* 4H-SiC, Sn substituting for C (Sn_C), 4H polytype, hexagonal (h) C site, charge +1, 1 unpaired electron, no free-carrier scattering, averaged over directions: r2SCAN + T-matrix and Boltzmann transport (remark: this method missed its lab check on dopants that give free carriers; the defect's scattering is probably a little low; leaves out scattering by the defect's spin or reorientation; rough, as it's largely extrapolated to long waves; rough, as its electronic state depends on the k-points) lattice thermal conductivity at 300 K (1e21 defects/cm³) 39.2 W/(m K)